orthorhombic Ba2CuS3 (Immm); optB88-vdW; atomic volume: 27 Å³ per atom
trigonal HfSSe (P3m1), at 1 GPa; r2SCANh; calculated lowest direct band-gap energy E_dir: 1.914 eV
rhombohedral Ta3Mn2 (R-3m); DFT-HSE06; enthalpy of formation: 0.5 eV per atom
monoclinic MgBi2F8 (C2/m); RS-DDH+SOC; calculated E_gap: 7.0 eV
tetragonal Ru2SiP (P4/mmm); DFT-PBEsol; wavenumber of the lowest-lying optical phonon at the Brillouin zone centre (negative if imaginary): 131.6 cm-1; ab-plane electron-phonon resistivity at 300 K: 18.46 uOhm cm; phonon-limited resistivity along the c axis at 300 K: 24.53 uOhm cm; total EPC strength λ: 0.875; electronic MFP λ_e (T = 300 K): 6.553 nm
PbSnSSe (R3m), at 2 GPa; DFT-r2SCAN (remark: without LO-TO splitting); highest Γ-point phonon frequency: 236 cm-1
hexagonal ZrNbGaC (P-6m2); DFT-HSE06; wavenumber of the lowest-lying optical phonon at the Brillouin zone centre (negative if imaginary): 78.43 cm-1
orthorhombic BaIn2S2Se2 (Cccm); DFT-r2SCAN; atomic volume: 30 Å³ per atom
tetragonal CaCuAs (P4/nmm); DFT-HSE06; atomic volume: 20 Å³ per atom
orthorhombic IrNi5 (Cmmm), -2.25% biaxial strain in the (010) plane, other dimensions held; DFT-PBEsol (remark: doubtful: two programs disagree under PBEsol); magnetization M: 0.4 μ_B/atom
Ba2As (Fm-3m); DFT-HSE06; calculated E_gap: 0.0 eV
cubic Co3Ni (Pm-3m), at 3 GPa; DFT-PBEsol; magnetization M: 1.4 μ_B/atom